Task: estimate the HSE06 result for ZrZnPbAl (Pmmm, #47).
Answer: E_f -0.17 eV per atom

Q: What does PBEsol give for Ta8NbV5 (Pm) (-2% uniaxial strain along [100])?
A: The N(E) within ~0.4 eV of E_F is 1.443 states/eV per atom, the elastic strain energy is 2.663 meV per atom and the tension-positive uniaxial stress is -2.593 GPa.

Q: What does PBEsol give for ScCuV₂O₇ (C2, #5) (remark: doubtful: it relaxed to a cell whose proportions differ from the given one's by over 8%)?
A: The E_f is -2.42 eV per atom.

Task: estimate the optPBE-vdW result for Co₅Ni₂ (I4/mmm, #139) (at 2 GPa).
Answer: magnetization M 1.31 μB per atom